| Compound | Space group | Method | Result |
|---|---|---|---|
| WSiC2 | No. 186 | PBE | unit cell dimension a 3.106 Å; c 11.28 Å; crystallographic density Dx 8.318 g/cm^3; average distance from each atom to its closest neighbor 1.943 Å; minimum distance between any two atoms 1.882 Å |
| CdO | No. 136 | r2SCAN+D3(BJ)-ATM | computed ε(lowest unoccupied) − ε(highest occupied) 0.184 eV |